Computed values

| crystal | space group | system | functional | remark | result |
|---|---|---|---|---|---|
| quartz (silicon dioxide) | P3_221 | Al atom occupying a Si lattice site next to a C atom occupying an O lattice site, in the q = +3 charge state | r²SCAN | - | Bader charge of O (one atom 1.1 Å from the defect's centre) -1.03 e; Bader charge of O (one atom 2.0 Å from the defect's centre) -1.61 e; Bader charge of O (one atom 2.1 Å from the defect's centre) -1.61 e; Bader charge of Si (one atom 3.3 Å from the defect's centre) 3.15 e; Bader charge of O (one atom 3.3 Å from the defect's centre) -1.57 e; Bader charge of Si (one atom 3.4 Å from the defect's centre) 3.19 e |
| low-density amorphous structure of InGaZnO4 at 4.75 grams per cubic centimetre | - | In atom (bonded to 5 O; 2.92 Å from the defect) at interstitial H (charge -1; as a hydroxyl; nearest metals Ga at 2.6 Å, In at 2.9 Å, In at 3.0 Å, Ga at 3.8 Å and Zn at 3.8 Å) | r²SCAN | not checked against measurements; a learned potential made the glass; metals trap two of the electrons, and in HSE06 such forms are almost never as stable as charge +1; without the cell's charged background, about 0.2 eV higher per unit of positive charge; with the core hole its sign may differ | initial-state In 1s binding-energy shift (relative to its element's mean in the defect-free film) 0.09 eV; initial-state In 1s binding-energy shift (relative to the same atom without the defect) -0.32 eV |
| rutile-type TiO2 with 1 Y on the Ti sublattice and 1 Cl on the O sublattice per 8-formula-unit cell | - | clamped single-domain crystal at 0 K, lowest-energy atomic arrangement found, optimized at zero stress, space group Cm, referred to ideal rutile axes a ≤ b | LDA | the same calculation in r2SCAN+rVV10 missed its lab check; the cell is polar, so this may be a frozen ferroelectric's response; undoped rutile TiO2 comes out much too soft | permittivity between fields of ±1 MV/cm (along a) 66.5; polarization induced by 1 MV/cm (along a, in the stiffer sense) 5.78 μC/cm²; energy density stored at 1 MV/cm (along a, in the stiffer sense) 2.84 J/cm³; polarization induced by 1 MV/cm (along a, in the softer sense) 5.82 μC/cm²; energy density stored at 1 MV/cm (along a, in the softer sense) 2.81 J/cm³ |
| a-InGaZnO (In:Ga:Zn = 1:3:2) | - | O atom (bonded to 1 Ga and 3 Zn at 1.87 to 2.15 Å), pristine, quenched model 1 | LAK on r²SCAN geometries | such values missed their lab check; a learned potential made the glass | quadrupole coupling C_Q of ¹⁷O -3.01 MHz |
| clean Cu(111) | - | reaction Hf(NEtMe)4 → Hf(NEtMe)3* + NEtMe* (Hf(NEtMe)4 = tetrakis(ethylmethylamido)hafnium), slab cell with a surface area of 1.48 nm² | r²SCAN+rVV10 | not checked against measurements | reaction energy (from the separated reactants to the adsorbed products, with the surface annealed) -2.09 eV |
| isolated neutral Sr–Y atom pair | - | lowest electronic state obtained, classical binary collision, repulsive part of the potential only, energy in the centre-of-mass frame | scalar-relativistic r²SCAN | not checked against measurements | momentum-transfer cross section (at 100 eV) 5.16 Å²; momentum-transfer cross section (at 300 eV) 3.13 Å²; momentum-transfer cross section (at 1000 eV) 1.62 Å²; momentum-transfer cross section (at 3000 eV) 0.840 Å² |
| an isolated pair of neutral Cl and Rb atoms | - | lowest electronic state found, spin-unrestricted | scalar-relativistic Hartree-Fock | unlike r2SCAN's | net number of unpaired spins (0.45 Å apart) 2 |
| rutile GeO2 | P42/mnm | vacancy of Ge next to interstitial H, charge -3, atom: O with 1 H at 0.99 Å and 2 Ge at 1.88 to 1.89 Å, 1.0 Å from the defect | PBEsol ΔSCF on r²SCAN geometries | such values missed their lab check | core-level O 1s binding-energy shift (relative to the perfect crystal) -0.15 eV |